DFT results

Calculations on Hf2TiSiGe (space group No. 26) with GGA-PBEsol yield a bulk modulus B of 149 GPa. Calculations on Mo15Si2Sb10 (space group Cm) (middle pair) with HSE yield a D(E) averaged from about 0.4 eV below to about 0.4 eV above EF of 0.387 states/eV per atom. Calculations on the point defect Sn_Zn in Mg4NiZn (space group No. 69) (1 in 4) with r²SCAN yield a lattice constant a of 9.136 Å, a cell length b of 9.146 Å, a c lattice constant of 10.86 Å, a mean distance between the dopant and its 10 nearest neighbours of 2.879 Å and a relative variation of the volume per atom of 2.711 %. With GGA-PBEsol, we obtain for a 2D sheet of SnSSe a CBM depth below vacuum of 5.33 eV.